First-principles data

Crystal; Symmetry; System; Theory; Result
cubic Al3Ag; Pm-3m; -; DFT-PBEsol; "a 4.034 Å; calculated density 4.776 g/cm3; ⟨dNN⟩ 2.852 Å; shortest interatomic distance 2.852 Å"
monoclinic TaNbC; P2/m; carbon-site chlorine (next to 2 Nb and 4 Ta), biaxial ε∥ = +1% in (001) ∥ {10-10}_hex of the parent lattice, 25% Cl-doped; DFT-PBEsol; "a 4.981 Å; lattice parameter b 3.133 Å; c lattice constant 5.522 Å; average of the 6 shortest interatomic distances from the doping site 2.335 Å; per-atom volume change ΔV/V0 3.545 %"
trigonal In6Te3Se2S; P3m1; -; PBE+D3(BJ); "a 4.168 Å; c lattice constant 25.25 Å"
VWN2; Imm2; -; DFT (r2SCAN); "a 2.813 Å; lattice parameter b 5.489 Å; c lattice constant 4.853 Å; calculated density 11.65 g/cm3; ⟨dNN⟩ 2.112 Å; shortest interatomic distance 2.110 Å"
orthorhombic TlGaPAs; Pmm2; subjected to -0.75% equibiaxial strain parallel to (001), a {001} plane of the underlying tetragonal lattice; DFT-PBEsol; "a 4.050 Å; lattice parameter b 4.092 Å; c lattice constant 5.930 Å"
tetragonal Ba3HfNb2O9; P4/mmm; -; DFT (r2SCAN); "a 4.115 Å; c lattice constant 12.40 Å"
trigonal LuCuNI; P3m1; -; DFT-PBEsol; "a 3.723 Å; c lattice constant 6.504 Å; calculated density 8.070 g/cm3; ⟨dNN⟩ 2.166 Å; shortest interatomic distance 1.867 Å"
monoclinic KFeCl4; P2_1/c; -; DFT (r2SCAN); "a 7.301 Å; lattice parameter b 9.883 Å; c lattice constant 12.12 Å; conventional unit cell angle β 127.0 degrees"